Q: What does B3LYP-D4/C-PCM give for the second intermediate in the aqueous oxidation of the Si-H bond of SiH(OH)2-H by peracetic acid (3 further explicit waters, etchant at 1 mol/L, multistep oxidation; at this point: adduct)?
A: The length of the Si–H bond to the leaving group is 1.485 Å.

Task: estimate the r2SCAN+rVV10 result for the etch step (*O)2SiF2 + H2O(g) → (*O)SiF2(OH) + *OH (H2O breaking the Si-O back bond; once the site has reacted with 1 HF) on amorphous SiO2 with an areal fluorine density of 4.1 atoms/nm² (Si site with initial bond lengths Si-F 1.56, 1.57 Å and Si-O 1.60, 1.60 Å, breaking the 1.60 Å bond, 1.45 nm² cell) (remark: one patch of a glass that a learned potential made; one site of one small amorphous model; the surface is metastable, as it has a lower form).
Answer: length of the newly formed Si–O bond in the product 1.62 Å and length of the newly formed O–H bond in the product 0.98 Å

Q: What does HISS give for Ge on Si's site next to P on Si's site in beta-Si3N4 in P63/m (net spin 0 μB at charge -1 and 1 μB at charge -2, in a metastable form at charge -2) (remark: it has rearranged away from the named sites; one charge is never the lowest (negative U); from an extrapolated curve; such values missed their lab check)?
A: The reorganization energy in charge state -2, from the optimized geometry of charge state -1 is 1.33 eV and the HR factor, q = -2, starting at the q = -1 geometry is 29.

Q: What does LAK on r2SCAN geometries give for an O atom (bonded to 1 In and 2 Ga; 3.06 Å from the defect) at an O vacancy holding one H (charge +1; as H on metal; the missing O was bonded to 2 In and 1 Ga; nearest metals Ga at 1.9 Å, In at 2.7 Å, Ga at 3.0 Å, Ga at 3.2 Å and In at 3.2 Å) in a-In-Ga-O (cation ratio In:Ga = 1:2) (remark: such values missed their lab check; a learned potential made the glass)?
A: The ¹⁷O C_Q is 4.33 MHz.

Task: estimate the r2SCAN ΔSCF on r2SCAN+rVV10 geometries result for a C atom (in C4H12InN2; bonded to 3 H and N; C-N 1.46 Å; one of 2 alike) of the adsorbed product of the step O-H* + In(NMe2)3 → O-In(NMe2)2* + HNMe2 on ZnO(0001) (wurtzite, hydroxylated, 5.6 bridging OH/nm²) (coverage 0.92 × 10¹⁴ cm⁻²) (remark: its lab check passed, but had no case like this; the slab has an unscreened polarization field; the slab's own field lowers the top's lines by roughly 0.2 eV against the substrate's; the product may have lower forms).
Answer: C 1s binding energy (referenced to the vacuum level of the adsorbate-free surface, calibrated to one measured line) 288.76 eV

Q: What does r2SCAN on r2SCAN+rVV10 geometries give for reacted InCl3 (split into In (on Co) and 3 × Cl (on Co)) on bare Co(0001) (coverage 1.19 per nm²) (remark: other products may be lower)?
A: The adsorbate-modified work function is 4.69 eV.

Task: estimate the hybrid DFT (HSE06) result for Ge on Ga's site next to Mg on Ga's site in β-Ga2O3 in C2/m (charge +1, spin 1/2, on the Ga site with 4 O at a mean 1.84 Å and the Ga site with 6 O at a mean 2.00 Å, about C1 symmetry, nucleus: Ge with 4 O at 1.73 to 1.77 Å, part of the defect, 3.71 Å from the atom with the most spin).
Answer: ⁷³Ge quadrupolar coupling constant 26.5 MHz, asymmetry parameter η 0.50 and Voronoi spin population of the atom 0.000 electrons

Q: What does DFT (r2SCAN) give for an O atom (neighbours Zn at 1.96 Å (which has 4 O), In at 2.06 Å (5 O), Zn at 2.20 Å (4 O), In at 2.38 Å (6 O); 2.43 Å from the defect) at interstitial H (charge -1; as H on metal; nearest metals Zn at 1.7 Å, Zn at 2.0 Å, In at 2.0 Å, In at 2.8 Å and Zn at 3.3 Å) in amorphous In-Zn oxide (In:Zn = 1:2) (remark: not checked against measurements; a learned potential made the glass; it may ionize in a larger cell; usually not the lowest form at this charge; without the cell's charged background, about 0.2 eV higher per unit of positive charge; with the core hole its sign may differ)?
A: The ΔE_B(O 1s, initial state) with respect to the pristine-film O average is -0.01 eV and the initial-state chemical shift of the O 1s XPS binding energy from the same atom's defect-free value is -0.75 eV.